compound & system & functional & remark & result \\
\hline
clean (110) facet of W & pentakis(dimethylamido)tantalum adsorbed on a full inhibitor layer of (dimethylamino)trimethylsilane (bound by SiMe3(NMe2) → SiC5H14N* + ½ H2; 2.0 per nm²), less one molecule per cell,, in-plane cell area 1.48 nm² & transition-state theory on rev-vdW-DF2//r2SCAN+rVV10 & not checked against measurements; its electronic state is in doubt; with estimated vibrations & Arrhenius desorption activation energy of the intact molecule at 250 °C 1.02 eV; log10(k$_{des}$/s⁻¹) for molecular desorption at 150 °C 7.4; log10(k$_{des}$/s⁻¹) for molecular desorption at 250 °C 9.8; log10(k$_{des}$/s⁻¹) for molecular desorption at 350 °C 11.3 \\
clean (110) facet of Mo & MoCl5 adsorbed on a full inhibitor layer of 3-hexyne (bound by hexyne → C6H9* + ½ H2; 3.3 per nm²), in-plane cell area 1.54 nm² & transition-state theory on rev-vdW-DF2//r2SCAN+rVV10 & not checked against measurements; each molecule is taken to wait as the bound ion; the adsorbed precursor is ionized, so this holds only at about one per cell; with estimated vibrations & Arrhenius desorption activation energy of the intact molecule at 400 °C 1.15 eV; log10(k$_{des}$/s⁻¹) for molecular desorption at 250 °C 5.8; log10(k$_{des}$/s⁻¹) for molecular desorption at 400 °C 8.3; log10(k$_{des}$/s⁻¹) for molecular desorption at 550 °C 9.8 \\
amorphous SiO$_{2}$ with 4.1 OH/nm² & tris(acetylacetonato)iridium adsorbed on a full inhibitor layer of (dimethylamino)trimethylsilane (bound by SiMe3(NMe2) + H* → SiC3H9* + C2H7N; 2.8 per nm²), in-plane cell area 1.45 nm² & transition-state theory on rev-vdW-DF2//r2SCAN+rVV10 & not checked against measurements; crowded by its periodic images; one patch of a glass that a learned potential made; the slab has a lower form; with estimated vibrations & Arrhenius desorption activation energy of the intact molecule at 250 °C 0.68 eV; log10(k$_{des}$/s⁻¹) for molecular desorption at 150 °C 10.8; log10(k$_{des}$/s⁻¹) for molecular desorption at 250 °C 12.4 \\
clean (0001) facet of Ru & tris(dimethylamino)silane adsorbed on a full inhibitor layer of aniline (bound by aniline → C6H6N* + ½ H2; 1.9 per nm²), in-plane cell area 1.57 nm² & transition-state theory on rev-vdW-DF2//r2SCAN+rVV10 & not checked against measurements; with estimated vibrations & Arrhenius desorption activation energy of the intact molecule at 250 °C 0.68 eV; log10(k$_{des}$/s⁻¹) for molecular desorption at 150 °C 10.2; log10(k$_{des}$/s⁻¹) for molecular desorption at 250 °C 11.8; log10(k$_{des}$/s⁻¹) for molecular desorption at 350 °C 12.8 \\